Simulation summary

Formula & Space group & System & Method & Result \\
\hline
cubic Sc3TlN & Pm-3m & - & r2SCAN & calculated bandgap energy 0.0 eV \\
monoclinic Li2TeO4 & P21/c & - & G0W0@r2SCAN & calculated Eg,dir − Eg (G0W0, no excitonic effects) 0.16 eV \\
tetragonal Ga4GeSb2Se & I-4 & - & r2SCAN & ρ 5.33 g cm⁻³; energy above the convex hull of competing phases 18 meV per atom; atomization energy per atom 3.13 eV per atom \\
LaVO4 & P21/c & temperature: 900, bands: hse06, carriers: electrons, doping: 19 & r2SCAN's bands fitted to HSE06's (with spin-orbit coupling) & Eg of the adopted band structure in HSE06 with spin-orbit interaction 5.15 eV \\
monoclinic TiTa2Nb2 & C2/m & - & PBEsol & bulk modulus 177 GPa \\
trigonal Ca6RhPt & P-31c & - & r2SCAN & bulk resistivity at room temperature 27 μΩ·cm \\
tetragonal SrPd2Zn2 & I4/mmm & (101) facet & r2SCAN & γ_surf 1.1 J m-2 \\
orthorhombic Ba5Al6O14 & Cmc21 & - & r2SCAN & highest principal lattice thermal conductivity (LTC) at room temperature from an r2SCAN phonon BTE calculation 3.49 W/m-K \\
tetragonal Na2Au & I4/mcm & - & r2SCAN & shear modulus 12 GPa; elastic modulus (E) 32 GPa \\
rhombohedral Ca3MnO4 & R-3m & - & r2SCAN & shear modulus 68 GPa; elastic modulus (E) 173 GPa \\
tetragonal HfNi2ZnAl4 & I4/mmm & - & r2SCAN & net magnetic moment μ 0.0 Bohr magnetons per atom \\
orthorhombic CsLaZnTe3 & Cmcm & - & G0W0@r2SCAN (with r2SCAN's spin-orbit coupling added) & calculated minimum direct band gap (G0W0+SOC) 2.51 eV; calculated G₀W₀+SOC gap difference Eg(direct) − Eg(fundamental) 0.00 eV \\